Simulation summary

SOGGA run on PtCdAg2 (No. 187) finished: bulk resistivity × MFP, basal plane = 8.258 10⁻¹⁶ Ω m², ρ × λ parallel to the c axis = 16.68 10⁻¹⁶ Ω m²
vdW-DF2 run on HfV2S4Se2 (No. 164), fixed TiV2S4Se2 cell finished: average DOS within approximately ±0.2 eV of the Fermi level = 0.411 states/eV per atom, spin polarization around the Fermi energy = 82.28 %, maximum local spin moment = 1.153 μ_B